Simulation summary

* rhombohedral Hg2AsI (R3m), two-dimensional structure, 3L: PBE+D3(BJ) cleavage energy 0.32 J/m2
* monoclinic AsGaSe2Te (Cm), two-dimensional structure, 2L: rev-vdW-DF2 (remark: doubtful) work function 5.51 eV
* Ti2CN (R-3m), F substituting for N, 1 in 7: r2SCAN density of states within about 0.4 eV of the Fermi level 0.320 states/eV per atom
* tetragonal ordered ZnS0.8Te0.2(100) surface (I-4m2), thickness t = 5.9 Å: r2SCAN calculated band gap 1.79 eV
* alpha-cristobalite silica (P41212): PBEsol calculated band gap 5.59 eV; vs observed: SiO2 (phase not stated): band gap = 9.0 eV (300 K)
* rhombohedral ordered Na0.25Li0.75NbO3 (R3): SevenNet-l3i5 (machine-learned potential) shear modulus (Hill average) 37.73 GPa, Young's modulus (Hill average) 99.76 GPa, highest zone-centre vibration of the computed cell 865.3 cm⁻¹, energy of mixing from LiNbO3 and NaNbO3 in the R3c structure 11.33 meV/atom, Poisson's ratio (Hill average) 0.322, longitudinal speed of sound in a polycrystal 5.740 km/s
* HfZrS4 (C2/m), sheet, 2 layers: HSE06 calculated band gap 1.83 eV
* monoclinic Ti3Cr2N5 (C2/m): PBEsol net magnetic moment 0.38 μB/atom